DFT results

r²SCAN predicts that a neutral Ni-on-Co antisite in W2NiCoP4 (space group P-3m1, #164) (periodic cell with 32 atoms) has a density of states within about 0.4 eV of the Fermi level of 0.290 states/eV per atom.
PBEsol predicts that Ag2CdSnTe2SSe (space group P1) has an onset of strong absorption (10 per μm) of 1.091 eV, a reflectance at 589 nm of 27.87 %, a refractive index at 589 nm of 2.953, an extinction coefficient at 589 nm of 0.866, a refractive index at 193 nm of 1.579 and an extinction coefficient at 193 nm of 2.025.
PBEsol gives Pb at the Nb position (site 2 of 2) in VNb3Ta2N6 (space group P-6m2, #187) (site fraction 1/12) a density of states within about 0.4 eV of the Fermi level of 0.300 states/eV per atom.
LDA (VWN) gives Cu2HfSe2S (space group P21/m) (remark: doubtful: it includes the strain energy of another functional's geometry) an energy of mixing from Cu2HfS3 and Cu2HfSe3 in the P21/m structure of -9.500 meV/atom.
r2SCAN+D3(BJ)+SOC predicts that a (100)-oriented surface of BiCuSF2 (space group Cmcm, #63) (7.7 Å thick film) (remark: doubtful: it includes the strain energy of another functional's geometry) has a surface energy of 0.39 J/m².
r²SCAN predicts that CaNi4Ge6 (space group I-42m) has an energy of formation of -0.25 eV per atom.
WC gives ordered Cs0.5K0.5NaTe (space group P-3m1, #164) a calculated smallest direct gap of 1.885 eV.
r²SCAN predicts that Sn at the Ru position in CsCl-type ruthenium monoaluminide (site fraction 1/16) has a density of states within about 0.4 eV of the Fermi level of 0.590 states/eV per atom.
r²SCAN predicts that As at the Se position (next to 3 Cr and 1 Cu) in Cr4InCuSe8 (space group I-4m2, #119) (site fraction 1/16) has a density of states within about 0.4 eV of the Fermi level of 0.131 states/eV per atom, a spin polarisation near the Fermi level of 76.46 %, a net spin moment of the cell of 22.97 μB and a largest spin moment on one atom of 3.124 μB.
PBEsol+DMFT gives N at the O position (site 2 of 2) in KH4MnO2Cl3 (space group P-1, #2) (site fraction 1/8) a largest lasting moment of a d shell in the paramagnet of 4.856 μB and a largest instantaneous moment of a d shell of 4.870 μB.
r²SCAN gives a neutral missing Ir atom in RhIrFeSc (space group F-43m, #216) (periodic cell with 32 atoms) a mean outward shift of the defect site's first shell of neighbours of -0.076 Å and a largest shift of a host atom of 0.186 Å.
HSEsol predicts that a neutral missing Pt atom in AlPt2Y3Mg3 (space group P31m, #157) (periodic cell with 54 atoms) has a density of states within about 0.4 eV of the Fermi level of 0.585 states/eV per atom.
r²SCAN gives Sn2MnZr6 (space group P-62m, #189) a lattice constant a of 8.016 Å and a lattice constant c of 3.473 Å.
r²SCAN predicts that a neutral Ni-on-Si antisite (next to 3 Ni, 1 Ru and 6 Si) in Ni2PtRuSi8 (space group P-1, #2) (36-atom cell, μ_i = μ_i(pure element)) has a defect formation energy of -0.02 eV.
HSE06 predicts that Zn at the Sn position in ordered Ti2CGe0.5Sn0.5 (space group P-6m2, #187) (site fraction 1/4) has a substitution energy of -0.21 eV.
r²SCAN gives LaYS2 (space group R-3m) a volume of 23.2 Å³ per atom.